DFT results

## N vacancy with added H near the interface of Si₃N₄ on the polar faces of Al₀.₂₅Ga₀.₇₅N, amorphous Si₃N₄ on Al₀.₂₅Ga₀.₇₅N(0001) (metal polarity), interface 1, 1.2 Å into the Si₃N₄
DFT-HSE06 results
remark: one site in one model; the passivant doesn't stay bonded at the defect; its depth differs with its charge; not checked against measurements
passivation reaction energy relative to H₂ molecules, with the Fermi level at Al₀.₂₅Ga₀.₇₅N midgap (negative if exothermic): -0.43 eV

## C substituting for O, with H added, near the a-Al₂O₃/a-InGaZnO₄ interface, z = 1.2 Å into amorphous InGaZnO₄, with z = 0 at interface 1
DFT-r2SCAN results
remark: one site in one model; includes a wider rearrangement of the stack; an unsure charge correction; its depth differs with its charge; the passivant doesn't stay bonded at the defect; not checked against measurements
passivation reaction energy at the midgap Fermi level of amorphous InGaZnO₄, chemical potential set by H₂ molecules (negative if exothermic): -1.03 eV